First-principles data

r²SCAN+rVV10 gives strontium gallium selenide (Sr2GaSe4) (space group No. 14) a net magnetic moment of 0.00 μB/atom. HSE gives barium chromium oxide (BaCr2O4) (space group No. 59) a net magnetic moment of 0.00 μB/atom. HSE predicts that sodium aluminum iodide (NaAlI4) (space group No. 62) has a theoretical least direct gap of 4.51 eV and a theoretical band gap with spin-orbit coupling of 4.28 eV. PBEsol, at the ground state's structure predicts that La9Al5Se21 (space group R3) has an estimated depth of Ce³⁺'s 5d level below the conduction band of 0.25 eV.